tetragonal Ti3VC2N2 (space group P4mm); PBEsol (remark: doubtful); resistivity ρ at 300 K: 37 μΩ cm